| Compound | Symmetry | Method | Remark | Result |
|---|---|---|---|---|
| CsCdAlTe₃(310) surface | C222₁, no. 20 | r2SCAN+rVV10 | - | surface energy 0.24 J/m² |
| GdAg₁₄Cd₆InSn₆Te₁₄Se₁₄ | P1, no. 1 | r2SCAN+rVV10 | the magnetic order is undecided | largest atomic moment 7.00 μB; magnetisation 0.05 T; lead of parallel spins over the best other order 0.0 meV per magnetic atom |
| Cd₃(SH)S₂Cl | Pm, no. 6 | r2SCAN+rVV10 | - | density 4.16 g/cm³; energy above competing phases 35 meV/atom; cohesive energy 2.86 eV/atom |
| TaPd₆Al(101̄0) surface | P6₃/mmc, no. 194 | r2SCAN meta-GGA | - | work function 4.63 eV |
| Os₂BeSi₂ | I4/mmm, no. 139 | DFT (PBEsol) | - | magnetic moment 0.00 μB per atom |
| K₄Sc₁₄S₂₁ | C2/m, no. 12 | r2SCAN meta-GGA | - | density 2.73 g/cm³; energy above competing phases 26 meV/atom; cohesive energy 5.24 eV/atom; states at Fermi level 0.28 per eV per atom |
| NbCoAl | Cmcm, no. 63 | r2SCAN meta-GGA | - | bulk modulus 173 GPa |
| TiPt₅Ga | P4/mmm, no. 123 | r2SCAN meta-GGA | - | shear modulus 98 GPa; Young's modulus 255 GPa |
| ordered Mg₂.₈₁₂₅Cd₀.₁₈₇₅N₂(0001) surface | R3, no. 146 | r2SCAN meta-GGA | - | surface energy 1.18 J/m² |
| Zr₄NiPd₁₁ | Amm2, no. 38 | r2SCAN meta-GGA | - | shear modulus 84 GPa; Young's modulus 220 GPa |
| NaAl₂O₂N | P6₃/mmc, no. 194 | r2SCAN meta-GGA | - | formation energy -2.33 eV per atom |
| Ta5Mo5S2 | Immm | r2SCAN+rVV10 | - | formation energy -0.27 eV per atom |